* SrRu2SiP (I4mm): DFT (LDA) density of states N(E) averaged over approximately EF ± 0.4 eV 0.443 states/eV per atom
* Co5B2P (No. 69), Co-site Pd (Pd_Co) (4-fold site), site fraction 1/20: DFT-PBEsol (remark: doubtful: it relaxed to a cell whose proportions differ from the given one's by over 8%) density of states N(E) averaged over approximately EF ± 0.4 eV 0.931 states/eV per atom, spin polarization near EF -20.28 %, total spin moment per cell 6.322 μ_B, largest single-site spin moment (m_max) 0.580 μ_B
* Pt2Pd8Bi (P-1), neutral Pt vacancy, 33-atom cell: MS-PBEl density of states N(E) averaged over approximately EF ± 0.4 eV 1.198 states/eV per atom
* Bi2Pd (Pa-3), neutral Bi vacancy, 24-atom cell: DFT-HSE06 density of states N(E) averaged over approximately EF ± 0.4 eV 0.432 states/eV per atom
* Ti6CoGa2 (No. 189), neutral Ti vacancy (V_Ti) (13-fold site), 27-site supercell: HSEsol density of states N(E) averaged over approximately EF ± 0.4 eV 0.657 states/eV per atom
* Ba2PdZn3Ga4 (No. 115), neutral Ga vacancy (V_Ga) (site 1 of 3), 30-site supercell: HSE03 density of states N(E) averaged over approximately EF ± 0.4 eV 0.424 states/eV per atom
* NbCoC2 (P4/mmm): WC density of states N(E) averaged over approximately EF ± 0.4 eV 0.579 states/eV per atom, E_mix (ref. NbC and CoC, both Fm-3m) 186.1 meV atom⁻¹
* Y2IrRh3Ge4 (No. 115): LAK density of states N(E) averaged over approximately EF ± 0.4 eV 0.411 states/eV per atom
* antiperovskite Sc3InN, In-site Pd (Pd_In), dopant: Pd, 14.3%: r2SCAN-L density of states N(E) averaged over approximately EF ± 0.4 eV 0.462 states/eV per atom
* YSc3Zn8 (No. 156), neutral Y-on-Zn antisite (Y_Zn) (site 4 of 4), 36-site supercell: DFT-PBEsol density of states N(E) averaged over approximately EF ± 0.4 eV 0.805 states/eV per atom
* Y2PdAs2 (No. 186), Pd-site Ni (Ni_Pd), site fraction 1/8: r2SCAN+rVV10 density of states N(E) averaged over approximately EF ± 0.4 eV 0.199 states/eV per atom
* Nb3Mo3PtAl (R3), neutral Pt vacancy, 32-atom cell: DFT-PBEsol density of states N(E) averaged over approximately EF ± 0.4 eV 0.992 states/eV per atom
* MgYbGa4 (P-6m2): DFT-PBEsol (remark: doubtful) density of states N(E) averaged over approximately EF ± 0.4 eV 1.174 states/eV per atom
* TaWS2Se2, neutral Se vacancy (V_Se) (next to 1 Ta and 2 W) in a sheet, 36-site supercell: r2SCAN+SOC density of states N(E) averaged over approximately EF ± 0.4 eV 0.361 states/eV per atom
* Sc4AgGa2Al (R-3m), neutral Ag vacancy, 32-atom cell: DFT-PBEsol density of states N(E) averaged over approximately EF ± 0.4 eV 0.748 states/eV per atom
* YIrBi (No. 157): r2SCAN+D3(BJ) density of states N(E) averaged over approximately EF ± 0.4 eV 0.437 states/eV per atom
* YPt2Ni3 (No. 191), neutral Ni-on-Pt antisite (Ni_Pt), 36-site supercell: DFT-r2SCAN density of states N(E) averaged over approximately EF ± 0.4 eV 0.803 states/eV per atom, spin polarization near EF -45.69 %, largest single-site spin moment (m_max) 0.645 μ_B
* Sc5GeSe5 (No. 2), neutral Sc self-interstitial (Sc_i), 33-site supercell: HSEsol density of states N(E) averaged over approximately EF ± 0.4 eV 0.284 states/eV per atom
* LaTa6Sn6 (No. 191), neutral Sn vacancy (V_Sn) (site 3 of 3), 26-site supercell: DFT-PBEsol density of states N(E) averaged over approximately EF ± 0.4 eV 0.467 states/eV per atom
* monoclinic NbTe2 (C2/m), Au substituting for Nb (site 2 of 2), 1 in 9: optB88-vdW density of states N(E) averaged over approximately EF ± 0.4 eV 0.534 states/eV per atom
* Ti4SnTe8 (No. 119), neutral Te-on-Ti antisite (Te_Ti), 26-site supercell: TM density of states N(E) averaged over approximately EF ± 0.4 eV 0.606 states/eV per atom, spin polarization near EF 21.21 %, total spin moment per cell 2.682 μ_B, largest single-site spin moment (m_max) 0.836 μ_B
* ZrTiCu2Si4 (No. 99): vdW-DF3-opt2 density of states N(E) averaged over approximately EF ± 0.4 eV 0.418 states/eV per atom
* δ′-dititanium nitride, N-site Se (Se_N), site fraction 1/10: r2SCAN+SOC density of states N(E) averaged over approximately EF ± 0.4 eV 0.513 states/eV per atom
* La2Rh3ZnSi4 (No. 115): r2SCAN+rVV10 density of states N(E) averaged over approximately EF ± 0.4 eV 0.586 states/eV per atom
* Ti2TaSn (No. 131), neutral Ti vacancy (V_Ti), 32-site supercell: DFT-PBEsol density of states N(E) averaged over approximately EF ± 0.4 eV 1.304 states/eV per atom
* CaPt4P2 (No. 136), neutral Ca-on-Pt antisite (Ca_Pt), 28-site supercell: DFT-r2SCAN density of states N(E) averaged over approximately EF ± 0.4 eV 0.401 states/eV per atom
* LaTa2N4 (No. 63): r2SCAN+SOC density of states N(E) averaged over approximately EF ± 0.4 eV 0.165 states/eV per atom
* Fe5Co7Pt2 (No. 12), neutral Pt vacancy (V_Pt), 28-site supercell: DFT-PBEsol (remark: doubtful: it relaxed to a cell whose proportions differ from the given one's by over 8%) density of states N(E) averaged over approximately EF ± 0.4 eV 0.868 states/eV per atom, spin polarization near EF -49.86 %, total spin moment per cell 51.49 μ_B, largest single-site spin moment (m_max) 2.845 μ_B
* PtCoO2 (No. 166), Co-site Sb (Sb_Co), site fraction 1/7: LDA+U density of states N(E) averaged over approximately EF ± 0.4 eV 0.445 states/eV per atom
* TiCrAs (No. 189), neutral Cr-on-As antisite (Cr_As) (next to 3 Cr and 6 Ti), 27-site supercell: DFT-HSE06 density of states N(E) averaged over approximately EF ± 0.4 eV 0.273 states/eV per atom
* Ru2CoAgAl4 (No. 166), neutral Al vacancy (V_Al) (14-fold site), 32-site supercell: DFT-PBEsol density of states N(E) averaged over approximately EF ± 0.4 eV 0.318 states/eV per atom
* In3Se4 (No. 166): HSE06+D3(BJ) density of states N(E) averaged over approximately EF ± 0.4 eV 0.145 states/eV per atom